Computed values

Formula & System & Functional & Remark & Bader charge of the reacting Ti atom at the transition state [e] & Bader charge of the reacting N atom at the transition state [e] & Bader charge of the reacting C atom at the transition state [e] & Bader charge of the reacting H atom at the transition state [e] \\
\hline
OH-terminated anatase TiO2(001) with 4.7 terminal OH groups per nm² & reaction O-Ti(NMe2)3* → O-Ti(NMe2)(NMeCH2)* + HNMe2 (hydrogen transfer between ligands; following O-H* + Ti(NMe2)4 → O-Ti(NMe2)3* + HNMe2; the grafted Ti is bonded to one O of the surface), 1.28 nm² slab cell & r²SCAN+rVV10 & the starting surface has a lower form & 2.03 & -1.20 & 0.07 & 0.33 \\